With r2SCAN, we obtain for an O vacancy near the interface of Al2O3 on Al0.25Ga0.75N(0001) (1.1 Å into the amorphous Al2O3 from interface 2, the N face, (000-1), of Al0.25Ga0.75N against Al2O3, total charge +2, reaction: among the atoms of H in the O vacancy + H on a nearby anion, a step that breaks Al-O, Al-O, O-Al and O-H and forms O-H) (remark: one path at one site in one model; a more direct path may be much lower; only H's modes are counted, with one too many at the saddle; not checked against measurements) a ZPE(TS) − ZPE(initial state), H isotope of -0.113 eV, a zero-point correction to the forward migration or reaction barrier for ²H of -0.080 eV, a zero-point shift of the backward barrier, protium of -0.112 eV, a ΔE_ZPE,rev (D) of -0.079 eV, a ZPE correction to the reaction energy (H) of -0.001 eV and a reaction-energy shift from zero-point motion for ²H of -0.001 eV. Calculations on a Si dangling bond (backed by three Si, a centre of the Pb family) near the interface of SiO2/Si(001) interface (0.9 Å into the Si from interface 1, total charge 0, reaction: Si-Cl + H2O → Si-OH + HCl) with r2SCAN (remark: one path at one site in one model; the products have a lower arrangement; only H's modes are counted; not checked against measurements) yield a ZPE(TS) − ZPE(initial state), H isotope of -0.127 eV, a zero-point correction to the forward migration or reaction barrier for ²H of -0.090 eV, a zero-point shift of the backward barrier, protium of -0.025 eV, a ΔE_ZPE,rev (D) of -0.018 eV, a ZPE correction to the reaction energy (H) of -0.102 eV and a reaction-energy shift from zero-point motion for ²H of -0.072 eV. Calculations on vacant O site near the boundary between non-crystalline HfO2 and non-crystalline SiO2 (model 2) (0.3 Å into the amorphous HfO2 from interface 1, total charge 0, reaction: the O vacancy + H2 → 2 H on its cations) with r2SCAN (remark: one path at one site in one model; the H2 is bound to the site; may include a change elsewhere in the stack; the start was held apart, and is no minimum; a doubtful saddle; no saddle lies above both ends; only H's modes are counted; not checked against measurements) yield a ZPE(TS) − ZPE(initial state), H isotope of 0.000 eV, a zero-point correction to the forward migration or reaction barrier for ²H of 0.000 eV, a zero-point shift of the backward barrier, protium of 0.019 eV, a ΔE_ZPE,rev (D) of 0.014 eV, a ZPE correction to the reaction energy (H) of -0.019 eV and a reaction-energy shift from zero-point motion for ²H of -0.014 eV. With r2SCAN, we obtain for an O vacancy near the interface of amorphous SiO2 on β-Ga2O3(-201) (5.1 Å into the amorphous SiO2 from interface 1, total charge 0, reaction: Si-Si + H2 → Si-H + H-Si) (remark: one path at one site in one model; the reactants have a lower arrangement; only H's modes are counted; not checked against measurements) a ZPE(TS) − ZPE(initial state), H isotope of -0.008 eV, a zero-point correction to the forward migration or reaction barrier for ²H of -0.005 eV, a zero-point shift of the backward barrier, protium of -0.108 eV, a ΔE_ZPE,rev (D) of -0.077 eV, a ZPE correction to the reaction energy (H) of 0.101 eV and a reaction-energy shift from zero-point motion for ²H of 0.071 eV.